Simulation summary

GGA-PBEsol gives the HgTe(110) surface [F-43m] (4.7 Å film) (remark: doubtful: it includes the strain energy of another functional's geometry) a surface energy of 0.15 J/m2.
r2SCAN meta-GGA gives the In2Al3P4As(11-20) surface [R3m] (4.0 Å film) (remark: doubtful: it includes the strain energy of another functional's geometry) a surface energy of 0.67 J/m2.